DFT results

Within RPBE, P at the Σ5 (210)[001] symmetric tilt grain boundary in fcc Rh (1.24 solute atoms per nm²) (remark: the same calculation in r2SCAN missed its lab check) is found to have a segregation energy at the most favorable segregation site, referenced to the lowest-energy bulk Rh site (negative means segregation is favorable) of -1.84 eV.